Computed values

Within EV93, Rb₂PtO₂ (Immm, #71) is found to have a CBM effective mass of 1.78 m_e.